r2SCAN+rVV10 predicts that monoclinic Mo2LiO4 (space group C2/m) has a formation enthalpy of -2.11 eV atom⁻¹.